First-principles data

According to HSE, a vacancy of Hf next to a vacancy of O in HfZrO4 in Pc (polar orthorhombic phase, Hf and Zr in alternate (001) planes, charge -1, spin 1/2, on the O site with 2 Hf and 1 Zr at a mean 2.11 Å, about C1 symmetry, nucleus: Zr with 7 O at 2.10 to 2.25 Å, 2.1 Å from the atom with the most spin) (remark: this charge is never the stable one; the isotropic part lacks core polarization) has a ⁹¹Zr anisotropic hyperfine coupling constant b (A∥ = a + 2b) of -0.84 MHz.
At the r²SCAN on HSE06 geometries level, C<sub>i</sub> in m-zirconium oxide (charge +3, spin 1/2, about C1 symmetry, nucleus: Zr with 7 O at 2.03 to 2.25 Å and 1 C at 2.65 Å, 2.65 Å from the atom with the most spin) (remark: this charge is never the stable one; the isotropic part lacks core polarization; in a test radical the isotropic part was over 25% off the all-electron value) shows a ⁹¹Zr anisotropic hyperfine coupling constant b (A∥ = a + 2b) of 0.67 MHz.